DFT results

At the r²SCAN with half a core hole level, an O atom (neighbours Zn at 1.99 Å (which has 3 O), Zn at 2.05 Å (3 O), In at 2.16 Å (5 O), In at 2.17 Å (5 O); 2.8 Å from the defect) at an O vacancy (charge 0; the missing O was bonded to 1 In and 3 Zn; nearest metals Zn at 1.6 Å, In at 1.6 Å, Zn at 2.3 Å, Zn at 3.0 Å and Zn at 3.1 Å) in amorphous InGaZnO4 of low density (4.75 g/cm³) (remark: such values missed their lab check; a learned potential made the glass; includes a lasting rearrangement of the glass) shows a shift of the onset of the O K-edge absorption (relative to the same atom without the defect) of 0.23 eV and a shift of the centroid of the O K-edge absorption (relative to the same atom without the defect) of 0.09 eV.